Within r2SCAN+rVV10, NaCl-type AlN with Y substituting 50% of the cations (zero external stress, random alloy modelled by one Al24Y24N48 SQS) is found to have a mean Bader charge of Al of 2.47 e, a mean Bader charge of Y of 1.99 e and a mean Bader charge of N of -2.23 e.

Within r2SCAN+rVV10, NaCl-type AlN with Dy substituting 8.33% of the cations (zero external stress, random alloy modelled by one Al44Dy4N48 SQS) is found to have a mean Bader charge of Al of 2.53 e, a mean Bader charge of Dy of 1.88 e and a mean Bader charge of N of -2.48 e.